Computed values

NiY2BaO5 (Immm) by r²SCAN => ΔE_f -3.06 eV/atom
Bi3ThLa2 (I4/mmm) by r2SCAN+rVV10 => ΔE_f -1.14 eV/atom
HfSeS (P2/m) by r2SCAN+rVV10 => ΔE_f -1.60 eV/atom
RhZnSb (Pnma) by r²SCAN => ΔE_f -0.24 eV/atom
RhErSr3O6 (R-3c) by r²SCAN => ΔE_f -2.85 eV/atom
TiCaBr6 (P312) by rev-vdW-DF2 => ΔE_f -1.50 eV/atom
Sn2KCl5 (I4/mcm) by r2SCAN+rVV10 => ΔE_f -1.51 eV/atom
PtTe (R-3m) by r2SCAN+rVV10 => ΔE_f -0.21 eV/atom
HfNF (Pbcm) by r²SCAN => ΔE_f -2.85 eV/atom
Ag2BiTaO6 (R3) by r²SCAN => ΔE_f -1.39 eV/atom
Cs2Pt3Tl5 (P6/mmm) by r²SCAN => ΔE_f -0.24 eV/atom
CsBr2F (P4/mmm) by r²SCAN => ΔE_f -1.50 eV/atom
PtY3TeI2 (R3m) by optB86b-vdW => ΔE_f -1.33 eV/atom
Au4Os6Hf8K (P4/mmm) by r²SCAN => ΔE_f -0.59 eV/atom
Ga4CdAg2Se8 (P2) by r2SCAN+rVV10 => ΔE_f -0.60 eV/atom
AlIr2Y2 (Immm) by PBEsol => ΔE_f -0.89 eV/atom
Y2NiIn (Pmc21) by r²SCAN => ΔE_f -0.46 eV/atom
Na4Pd9Pb3 (Pm-3m) by r2SCAN+rVV10 => ΔE_f -0.19 eV/atom
In2CaTe4 (Cccm) by r2SCAN+rVV10 => ΔE_f -0.82 eV/atom
Ca5Sb3 (P63/mcm) by PBE => ΔE_f -1.00 eV/atom
BiPdBaH (P3m1) by r2SCAN+rVV10 => ΔE_f -0.63 eV/atom
Al6LaSr (Amm2) by r²SCAN => ΔE_f -0.36 eV/atom
W3Lu2O12 (R-3c) by r²SCAN => ΔE_f -2.83 eV/atom
RhLiSb (P4/nmm) by r2SCAN+rVV10 => ΔE_f -0.60 eV/atom
La3SbAs2 (P-3m1) by r2SCAN+rVV10 => ΔE_f -1.72 eV/atom
OsBaO5 (Cm), no spin by r2SCAN+rVV10 => ΔE_f -1.71 eV/atom
TlCu2S2 (I4/mmm) by PBE => ΔE_f -0.26 eV/atom
ZrMgSi (P4/nmm) by r2SCAN+rVV10 => ΔE_f -0.52 eV/atom
CaGeO3 perovskite (Pnma) by r²SCAN => ΔE_f -2.47 eV/atom; vs measured: CaGeO3 (triclinic, P-1): formation enthalpy -1285.3 kJ/mol, or -2.6642 eV/atom (298 K)
InF3 (R-3c) by r2SCAN+rVV10 => ΔE_f -2.83 eV/atom; vs measured: formation enthalpy -1189 kJ/mol
CsScO2 (R-3m) by r²SCAN => ΔE_f -2.80 eV/atom
Ag4Dy3Ge4 (Immm) by r²SCAN => ΔE_f -0.58 eV/atom